First-principles data

wurtzite GaN with 4.17% Li and 4.17% Ta on the cation sublattice, zero external stress, random alloy modelled by one Ga₄₄Li₂Ta₂N₄₈ SQS by r2SCAN+rVV10 → theoretical density 6.230 g/cm3, effective frequency of polar phonons polarized perpendicular to c 539 cm⁻¹, effective polar phonon frequency for E ∥ c 509 cm⁻¹
Cu (Fm-3m), randomly placed Ti atoms on Cu sites, 12.0 per 100 lattice sites by GGA-PBEsol → calculated density 8.60 g/cm3, ΔV/V0 vs. the defect-free crystal with equal site count (uncertainty ≥ 0.5 percentage points) 5.7 %
NiSi (Pnma), Zr randomly substituted for Si, Si-site fraction 24%, overall site fraction 12.0/100 by GGA-PBEsol (remark: the lattice partly rebuilt itself on relaxing; a cell changed shape, which a film might not allow; not fully relaxed) → calculated density 6.68 g/cm3, ΔV/V0 vs. the defect-free crystal with equal site count (uncertainty ≥ 0.5 percentage points) 7.0 %
Eu-substituted m-phase ZrO₂ (P21/c) with a Eu cation fraction of 12.5% and a compensating O-vacancy fraction of 3.12%, zero external stress, random alloy modelled by one Zr₂₈Eu₄O₆₂ SQS by r2SCAN+rVV10 → theoretical density 5.999 g/cm3, effective phonon frequency of the polar modes 333 cm⁻¹
Mo (Im3̄m), Mg randomly substituted for Mo, defect-to-lattice-site ratio 3.0:100 by GGA-PBEsol → calculated density 10.2 g/cm3, ΔV/V0 vs. the defect-free crystal with equal site count (uncertainty ≥ 0.5 percentage points) 0.2 %
Tm-substituted m-phase Hf₀.₅Zr₀.₅O₂ (P21/c) with a Tm cation fraction of 12.5% and a compensating O-vacancy fraction of 3.12%, zero external stress, random alloy modelled by one Hf₁₄Zr₁₄Tm₄O₆₂ SQS by r2SCAN+rVV10 → theoretical density 8.026 g/cm3, effective phonon frequency of the polar modes 338 cm⁻¹
amorphous W39Si23N38 by r²SCAN (remark: not checked against measurements; a learned potential made the glass) → density 10.99 g/cm³, rough bulk modulus 190 GPa
Al (Fm3̄m), S randomly substituted for Al, defect-to-lattice-site ratio 5.8:100 by GGA-PBEsol (remark: many defects may have changed form on relaxing) → calculated density 2.74 g/cm3, ΔV/V0 vs. the defect-free crystal with equal site count (uncertainty ≥ 0.5 percentage points) 2.0 %
solid Cr(C15H39N4Si3) (C15H39N4Si3 has SMILES C[Si](C)(C)[N-]CCN(CC[N-][Si](C)(C)C)CC[N-][Si](C)(C)C), molecular crystal, space group P21/c, 4 formula units per primitive cell by rev-vdW-DF2 → crystal density 1.175 g/cm3, unit-cell length along the unique axis 15.611 Å
Hf₀.₅Zr₀.₅O₂, tetragonal, S.G. P42/nmc, cation sites 12.5% Al and 6.25% Mo, zero external stress, random alloy modelled by one Hf₁₃Zr₁₃Al₄Mo₂O₆₄ SQS by r2SCAN+rVV10 (remark: the tetragonal cell is distorted, and is tetragonal only on average) → theoretical density 7.606 g/cm3, effective phonon frequency of the polar modes 266 cm⁻¹
solid Ti(C13H21)2H (C13H21 has SMILES Cc1c(C)c(C)[c-](C(C)(C)C)c1C), P1̄ molecular crystal, primitive cell of 4 formula units, disorder represented by an ordered model by rev-vdW-DF2 → crystal density 1.177 g/cm3
TiN (Fm-3m), randomly placed F atoms on N sites, 2.9 per 100 lattice sites, or 6% of the N sites by GGA-PBEsol → calculated density 5.46 g/cm3, ΔV/V0 vs. the defect-free crystal with equal site count (uncertainty ≥ 0.5 percentage points) 1.4 %
solid Ga2(C8H5F3NO)2(OtBu)4 (C8H5F3NO has SMILES [O-]C(=Cc1ccccn1)C(F)(F)F), hypothetical molecular crystal isostructural with its aluminum counterpart, space group P21/c, 4 formula units per primitive cell by rev-vdW-DF2 → crystal density 1.478 g/cm3, unit-cell length along the unique axis 20.170 Å
TiSi (Pnma), Ti randomly substituted for Si, 6% of Si sites or 3.1 defects per 100 total sites, initial magnetic moments parallel by GGA-PBEsol (remark: relaxed without spin) → calculated density 4.36 g/cm3, ΔV/V0 vs. the defect-free crystal with equal site count (uncertainty ≥ 0.5 percentage points) 1.2 %
solid Dy(C5Me5)2(allyl), molecular solid, I4̄, 4 f.u. per primitive cell by rev-vdW-DF2 → crystal density 1.493 g/cm3, lattice constant a 22.463 Å, lattice constant c 8.362 Å
TiSi₂ (Fddd), Cl randomly substituted for Si, Si-site fraction 9%, overall site fraction 6.2/100 by GGA-PBEsol → calculated density 4.16 g/cm3, ΔV/V0 vs. the defect-free crystal with equal site count (uncertainty ≥ 0.5 percentage points) 1.7 %
Fe(C₁₁H₁₈NS)(C₅H₅) crystal, P21/c molecular crystal, primitive cell of 4 formula units, disorder represented by an ordered model by rev-vdW-DF2 → crystal density 1.409 g/cm3, unit-cell length along the unique axis 7.698 Å
Co2Si (Pnma), randomly placed interstitial O atoms, 6.2 per 100 lattice sites, begun with parallel moments by GGA-PBEsol → calculated density 7.60 g/cm3, ΔV/V0 vs. the defect-free crystal with equal site count (uncertainty ≥ 0.5 percentage points) 5.5 %
selenium-substituted monoclinic HfO₂, space group P21/c, with Se on 6.25% of anion sites, Hf₃₂O₆₀Se₄ cell at its equilibrium lattice parameters by r2SCAN+rVV10 → theoretical density 10.089 g/cm3, effective phonon frequency of the polar modes 311 cm⁻¹
w-ZnO with 4.17% Y and 2.08% compensating vacancies on the cation sublattice, zero external stress, random alloy modelled by one Zn₄₅Y₂O₄₈ SQS by r2SCAN+rVV10 → theoretical density 5.703 g/cm3, effective frequency of polar phonons polarized perpendicular to c 376 cm⁻¹, effective polar phonon frequency for E ∥ c 362 cm⁻¹
LuSi (Cmcm), Lu randomly substituted for Si, Si-site fraction 12%, overall site fraction 6.2/100 by GGA-PBEsol (remark: many defects may have changed form on relaxing; a cell changed shape, which a film might not allow) → calculated density 8.90 g/cm3, ΔV/V0 vs. the defect-free crystal with equal site count (uncertainty ≥ 0.5 percentage points) 5.4 %
CoSi (P2₁3), randomly located carbon interstitial defects (C_i), concentration of 12.0 per 100 lattice sites, magnetic moments initialized parallel by GGA-PBEsol (remark: the interstitials may not be on their most stable site; the lattice partly rebuilt itself on relaxing; a cell changed shape, which a film might not allow; not fully relaxed) → calculated density 6.39 g/cm3, ΔV/V0 vs. the defect-free crystal with equal site count (uncertainty ≥ 0.5 percentage points) 10.6 %
Os₃(CO)₁₀ClH crystal, molecular solid, P1̄, 2 f.u. per primitive cell by rev-vdW-DF2 → crystal density 3.570 g/cm3, lowest zone-center optical phonon frequency 15 cm⁻¹
CuAl₂ (I4/mcm), Sb randomly substituted for Al, Al-site fraction 4%, overall site fraction 2.9/100 by GGA-PBEsol → calculated density 4.73 g/cm3, ΔV/V0 vs. the defect-free crystal with equal site count (uncertainty ≥ 0.5 percentage points) 1.6 %